{"formula": "La1 Nb1 O8 Si2", "sg": "I-4m2", "xc": "PBE", "remark": "doubtful", "mean electron effective mass [m_e]": 5.14}
{"formula": "V3NbO10 (vanadium niobium oxide)", "sg": "Amm2", "xc": "WC", "remark": "doubtful", "mean electron effective mass [m_e]": 1.24}
{"formula": "ordered Cs0.5Li0.5Br0.5Cl0.5", "sg": "P4/nmm", "xc": "PBE", "mean electron effective mass [m_e]": 0.40}
{"formula": "Ba7SrZn4S12", "sg": "Pm", "xc": "PBE", "mean electron effective mass [m_e]": 0.50}